Computed values

compound  space group  theory  bulk modulus B0 [GPa]
monoclinic MnZrSe₄  C2/m, monoclinic  r2SCAN+rVV10  33